Task: estimate the r²SCAN result for the (11-20) surface of Bi2Sb2Te3 (R-3m) (8.7 Å film).
Answer: calculated energy band gap 0.32 eV

Q: What does HSE06 give for tetragonal V2Ir3Al (P4/mmm)?
A: The calculated energy band gap is 0.00 eV.

Task: estimate the HSEsol result for tetragonal BeCd3Te4 (I-42m).
Answer: calculated energy band gap 1.88 eV

Task: estimate the PBEsol result for a (1 0 0)-oriented surface of tetragonal CaInN (P4/nmm) (10.9 Å film).
Answer: calculated energy band gap 0.00 eV

Task: estimate the M06-HF result for monoclinic Na5CuAs2 (C2/m).
Answer: calculated energy band gap 4.77 eV

Task: estimate the HSE03 result for a (1 0 0)-oriented surface of orthorhombic Ti5Te (Cmmm) (8.1 Å film).
Answer: calculated energy band gap 0.00 eV

Q: What does HSE06 give for a (11-20)-oriented surface of hexagonal Cr4AuGaC2 (P-6m2) (5.7 Å film)?
A: The calculated energy band gap is 0.00 eV.

Task: estimate the PBEsol result for tetragonal Ba2AgAuPb12 (I4/mmm).
Answer: calculated energy band gap 0.00 eV

Task: estimate the HSE06 result for the (101) surface of TaRu2 (I41/amd) (7.6 Å film).
Answer: calculated energy band gap 0.00 eV

Task: estimate the r2SCAN+rVV10 result for the (110) surface of Ti2TaSn (P4/mmm) (9.6 Å film).
Answer: calculated energy band gap 0.00 eV

Task: estimate the LDA result for a (10-10)-oriented surface of hexagonal Ca2YGa6 (P6/mmm) (12.7 Å film).
Answer: calculated energy band gap 0.00 eV

Q: What does r²SCAN give for a (0 1 0)-oriented surface of monoclinic SrLaCuSe3 (P2_1/m) (6.2 Å film)?
A: The calculated energy band gap is 1.32 eV.

Task: estimate the PBEsol result for a (10-10)-oriented surface of hexagonal ScAuIn (P6_3/mmc) (8.3 Å film).
Answer: calculated energy band gap 0.00 eV

Q: What does HSE06 give for the (10-10) surface of PdAuIn2 (P-3m1) (10.9 Å film)?
A: The calculated energy band gap is 0.00 eV.

Task: estimate the HSE06 result for the (11-20) surface of IrRh2CoAl4 (R-3m) (10.4 Å film).
Answer: calculated energy band gap 0.00 eV

Task: estimate the HSE06 result for the (110) surface of RhAu8 (I4/mmm) (12.1 Å film).
Answer: calculated energy band gap 0.00 eV

Task: estimate the HSEsol result for a (10-10) film of Mn3Sn (about 9 Å thick, with Ge for the outermost Sn).
Answer: calculated energy band gap 0.00 eV

Q: What does PBEsol give for a (110) slab of Rh8Pt (about 11 Å thick ({100} on the underlying cubic axes))?
A: The calculated energy band gap is 0.00 eV.

Q: What does HISS+SOC give for monoclinic Cd4S3Te (Cm)?
A: The calculated energy band gap is 1.54 eV.

Task: estimate the HSE06 result for orthorhombic titanium monotelluride (TiTe) (Pnma).
Answer: calculated energy band gap 0.00 eV

Task: estimate the HSE06+D3(BJ) result for orthorhombic Zr2IClBr4 (Amm2) (remark: doubtful: the cells may differ in a second way, such as a distortion that only some of them made, so their differences needn't come from the stated change).
Answer: calculated energy band gap 1.01 eV

Task: estimate the PBEsol result for the (11-20) surface of WCr3Al2C2 (P3m1) (5.7 Å film).
Answer: calculated energy band gap 0.00 eV

Q: What does HSE06 give for a (100) film of Ca2Au2Al (about 15 Å thick (on the ordered crystal's own axes), with Cu for the outermost Au)?
A: The calculated energy band gap is 0.00 eV.

Task: estimate the vdW-DF3-opt2 result for a (10-10)-oriented surface of hexagonal Sc3RhAl3Si2 (P-62m) (11.4 Å film).
Answer: calculated energy band gap 0.00 eV